Calculations on the product complex of the gas-phase silylation Ir(EtCp)(CO)2 + SiH4 → Ir(SiH3)(CO)2 + EtCpH (singlet; EtCpH: 1-ethylcyclopentadiene) with ωB97X-D3(BJ) yield a r_H–C (bond formed during the reaction) of 1.10 Å and a MBO of the H–C bond that forms in the reaction of 0.95.
With PBEsol on HSE06 geometries, we obtain for Cl_O–F_O in m-ZrO2 (charge -1, spin 1/2, on the O site with 3 Zr at a mean 2.09 Å and the O site with 3 Zr at a mean 2.09 Å, about C1 symmetry, nucleus: Zr with 7 O at 2.06 to 2.29 Å, 3.26 Å from the atom with the most spin) (remark: not checked against measurements; this charge is never the stable one) a ⁹¹Zr quadrupole coupling constant CQ of -19.9 MHz.